tetragonal Bi$_{2}$Ca$_{2}$Sr$_{2}$O in I4/mmm was studied in DD-r2SCANH with spin-orbit coupling, where its theoretical band gap equals 1.10 eV.